Calculated properties

We ran r2SCAN+rVV10 on an AlGaSrTe4(110) slab (space group No. 125) (top layer half a layer of Sr, then Te, from the bulk band edges) and found that its E_vac − E_VBM is 4.2 eV.
When the (010) surface of C16H14CaN2O4 (space group C2/c) (ending in 2 H over 2 H and C2N2, from the bulk band edges) is calculated with r2SCAN+rVV10, the E_vac − E_VBM is 5.9 eV.
We ran hybrid DFT (HSE06) on a F2LiRb(110) slab (space group No. 15) (top layer LiF, then RbF, from the bulk band edges) and found that its E_vac − E_VBM is 8.8 eV.
When the (110) surface of Fe2TeO6 (space group P42/mnm) (ending in 3 O over Fe4Te2O6, from the bulk band edges) is calculated with r2SCAN+U, the E_vac − E_VBM is 8.1 eV.
When a half-Heusler RhSnTa(110) slab (top layer RhSnTa, then RhSnTa, from the bulk band edges) is calculated with hybrid DFT (HSE06), the E_vac − E_VBM is 5.1 eV.
When a SnTe(001) slab (space group No. 62) (top layer Sn, then Te, from the bulk band edges) is calculated with r2SCAN+rVV10, the E_vac − E_VBM is 4.3 eV.
We ran r2SCAN+U on a CoF2(101) slab (space group No. 136) (top layer F, then Co, from the bulk band edges) and found that its E_vac − E_VBM is 7.2 eV.
We ran hybrid DFT (HSE06) on a Cs3InP2(001) slab (space group No. 2) (top layer Cs, then Cs and Cs, from the bulk band edges) and found that its E_vac − E_VBM is 2.0 eV.
When a K4Mo4O16Th(001) slab (space group No. 88) (top layer 2 O, then 2 O and 4 O, from the bulk band edges) is calculated with DFT (r2SCAN), the E_vac − E_VBM is 7.7 eV.
We ran r2SCAN+rVV10 on an AsInSe3(150) slab (space group No. 36) (top layer Se, then AsSe, from the bulk band edges) and found that its E_vac − E_VBM is 5.5 eV.
When a CdHgTe2(11-20) slab (space group No. 160) (top layer CdHgTe2, then CdHgTe2, from the bulk band edges) is calculated with hybrid DFT (HSE06), the E_vac − E_VBM is 5.4 eV.
We ran r2SCAN+rVV10 on a Ba3I2Se4(11-1) slab (space group No. 15) (top layer I, then Ba, from the bulk band edges) and found that its E_vac − E_VBM is 5.0 eV.